{"compound": "rhombohedral W6Mo", "space_group": "#148", "method": "r2SCAN", "unscreened plasma energy of the conduction electrons [eV]": 7.17, "minimum Drude plasma frequency over polarization directions [eV]": 7.09, "first (lowest) plasmon energy [eV]": 10.43, "solar-weighted absorptance of an optically thick sample [%]": 38, "light transmittance τv of a 10 nm layer [%]": 16, "hyperbolic bandwidth [eV]": 0.00}
{"compound": "Sr2Cu3ZnGe4", "space_group": "P-4m2", "method": "r2SCAN", "unscreened plasma energy of the conduction electrons [eV]": 5.20, "minimum Drude plasma frequency over polarization directions [eV]": 3.75, "first (lowest) plasmon energy [eV]": 13.79, "plasmonic FOM (−Re ε/Im ε) at 633 nm": 0.68, "solar-weighted absorptance of an optically thick sample [%]": 38, "light transmittance τv of a 10 nm layer [%]": 50}